Calculated properties

With DFT (r2SCAN), we obtain for Sc2FeGeC in P4/mmm an energy of formation of -0.6 eV per atom.